Computed values

With AM05, we obtain for a sheet of GeSb2Se4 in R3m (1 layer) (remark: doubtful) an ionization energy of 4.81 eV.
With r2SCAN+rVV10, we obtain for a (001) film of AgCl (approx. thickness 11 Å, Li instead of the outermost Ag) an ionization energy of 5.50 eV.
Calculations on a sheet of HfZrSe4 in C2/m (thickness 1 layer) with DFT-LDA yield an ionization energy of 5.64 eV.
With PBE+D3(BJ), we obtain for a sheet of Janus PtSSe (2 layers thick) (remark: doubtful) an ionization energy of 5.68 eV.
Calculations on the SrBaH4(101) surface in P4/mmm (14.1 Å slab) with HSEsol yield an ionization energy of 4.60 eV.
With DFT (PBEsol), we obtain for the HgMg3S2Se2(11-20) surface in P3m1 (6.2 Å slab) an ionization energy of 5.92 eV.
With optB88-vdW, we obtain for a sheet of SnSO4 an ionization energy of 8.30 eV.
With HSEsol, we obtain for the alpha-quartz GeO2(0001) surface in P3221 (7.6 Å slab) an ionization energy of 9.57 eV.